r2SCAN on HSE06 geometries run on 4H-silicon carbide (space group P63mc), sulfur at the carbon position complexed with sulfur at the carbon position (S_C–S_C), 4H polytype, charge +1, spin 1/2, on the hexagonal site of C and the quasi-cubic site of C, about Cs symmetry, nucleus: C with 4 Si at 1.84 to 1.89 Å, 1.86 Å from the atom with the most spin, mean of 2 alike (remark: in a test radical the isotropic part was over 25% off the all-electron value) finished: ¹³C isotropic hyperfine parameter a_iso = 29.6 MHz, b(¹³C) (where A∥ = a + 2b) = 1.53 MHz